[r2SCAN+U] Zn2NiO3 (P-3m1, #164): energy lowering from the most stable collinear to a spiral spin structure = 1.3 meV per magnetic atom, spin rotation per unit length along the spiral propagation direction = 254 ° per nm, spin-spiral period length 2π/q = 14 Å, canting angle from collinear alignment of the spin spiral's closest spins that rotate relative to each other = 76 °